When rhombohedral Ti2Mn4NiAl3 [R-3m] is calculated with PBEsol, the shear modulus of elasticity is 98 GPa and the Young modulus is 247 GPa.
When monoclinic CaSc5Mn3 [P2/m] is calculated with r2SCAN, the max. atomic moment is 3.33 Bohr magnetons, the saturation magnetic polarisation Js is 0.08 T and the absolute value of the spin polarization at EF is 15 %.
When Cr3CAs [Cmcm] is calculated with PBEsol, the E_f is -0.15 eV atom⁻¹.
When CoWO3(SeO4) [Pmmn] is calculated with r2SCAN+U+rVV10, the E_f is -1.43 eV atom⁻¹.